CuK$_{2}$P in Cmcm | r2SCAN+rVV10 | average Bader volume of K: 21.8 Å³ | average Bader volume of Cu: 22.8 Å³ | average Bader volume of P: 35.4 Å³
AlLa in Cmcm | r2SCAN | average Bader volume of La: 26.2 Å³ | average Bader volume of Al: 27.0 Å³
CsZr$_{2}$P$_{3}$O$_{12}$ in R-3c | r2SCAN | average Bader volume of Cs: 34.2 Å³ | average Bader volume of Zr: 10.1 Å³ | average Bader volume of P: 2.7 Å³ | average Bader volume of O: 16.7 Å³
Zr2FeIr9 in P4/mmm | r2SCAN | average Bader volume of Zr: 10.8 Å³ | average Bader volume of Fe: 9.2 Å³ | average Bader volume of Ir: 16.5 Å³
CrFeAg$_{2}$O$_{4}$ in P-3m1 | r2SCAN+U | average Bader volume of Ag: 18.1 Å³ | average Bader volume of Fe: 7.5 Å³ | average Bader volume of Cr: 7.8 Å³ | average Bader volume of O: 11.6 Å³
Cr$_{3}$KO$_{8}$ in C2/m | r2SCAN+U | average Bader volume of K: 19.9 Å³ | average Bader volume of Cr: 7.3 Å³ | average Bader volume of O: 16.3 Å³
EuSeO$_{4}$ in Cmcm | r2SCAN | average Bader volume of Eu: 19.4 Å³ | average Bader volume of Se: 8.7 Å³ | average Bader volume of O: 17.0 Å³
Ni3Au2Al2 in R-3m | r2SCAN | average Bader volume of Ni: 14.4 Å³ | average Bader volume of Au: 20.5 Å³ | average Bader volume of Al: 6.2 Å³
Pd$_{9}$ScSb$_{2}$ in P4/mmm | r2SCAN | average Bader volume of Sc: 9.9 Å³ | average Bader volume of Pd: 16.5 Å³ | average Bader volume of Sb: 17.1 Å³
Ca4TlPb3 in P4/mmm | r2SCAN | average Bader volume of Ca: 15.8 Å³ | average Bader volume of Tl: 40.3 Å³ | average Bader volume of Pb: 44.7 Å³
W$_{2}$ScRbO$_{8}$ in P-3m1 | r2SCAN | average Bader volume of Rb: 26.0 Å³ | average Bader volume of Sc: 8.4 Å³ | average Bader volume of W: 12.2 Å³ | average Bader volume of O: 19.1 Å³
Zn$_{3}$PtIrRhY$_{3}$ in P-6 | r2SCAN | average Bader volume of Y: 14.8 Å³ | average Bader volume of Rh: 22.6 Å³ | average Bader volume of Ir: 27.8 Å³ | average Bader volume of Pt: 28.1 Å³ | average Bader volume of Zn: 16.2 Å³
Bi$_{4}$Ba$_{10}$O$_{3}$ in I4/mmm | r2SCAN+rVV10 | average Bader volume of Ba: 29.3 Å³ | average Bader volume of Bi: 58.3 Å³ | average Bader volume of O: 16.3 Å³
L12 Mn3Rh in Pm-3m | r2SCAN | average Bader volume of Mn: 12.3 Å³ | average Bader volume of Rh: 19.1 Å³
Cu$_{4}$MnSc in F-43m | r2SCAN | average Bader volume of Sc: 10.9 Å³ | average Bader volume of Mn: 14.5 Å³ | average Bader volume of Cu: 14.4 Å³
In$_{16}$Co$_{3}$Y$_{4}$ in P4/mmm | r2SCAN | average Bader volume of Y: 17.2 Å³ | average Bader volume of Co: 15.8 Å³ | average Bader volume of In: 24.8 Å³